MoSeTe (No. 187), biaxially strained by -2% in the (0001) plane
functional: DFT (LDA)
theoretical VBM–CBM gap: 0.30 eV

Ga2AlN3 (P3m1)
functional: DFT-PBEsol
electron effective mass m*: 0.22 m_e

Al (aluminium) (No. 225)
functional: DFT-PBEsol
bulk modulus K: 92 GPa
expt.: bulk modulus 75 GPa (adiabatic)

Ge2Sb2Te5 (GST225) (No. 8), +1% uniaxial strain parallel to [001]
functional: DFT-PBE
maximum first-shell Ge–neighbour separation r_max: 3.414 angstrom
average lateral strain: -0.165 %

Na2CdSiO4 (No. 20)
functional: MACE-MPA-0 (machine-learned potential)
ΔHf: -2.16 eV/atom

BaCaTi2O6 (No. 123), at 4 GPa
functional: DFT-PBE
electron effective mass m*: 0.58 m_e

Co2PtNi2 (No. 166), biaxially strained by -0.8% in the (0001) plane
functional: EAM (force field)
average volume per atom: 11.7 A^3/atom

ScCo6P4 (No. 187)
functional: DFT-PBE
largest single-site spin moment (m_max): 0.000 Bohr magnetons